formula	symmetry	case	functional	remark	initial-state part of the Sn 3d shift (relative to Sn on Ge's site at charge 0) [eV]
diamond-cubic Ge	Fd-3m	Sn on Ge's site next to a vacancy of Ge, at the measured lattice, charge -2, atom: Sn with 6 Ge at 2.84 to 2.85 Å, part of the defect	r²SCAN ΔSCF	such values missed their lab check, which had only other elements; one k-point can split like atoms by about 0.3 eV	-0.23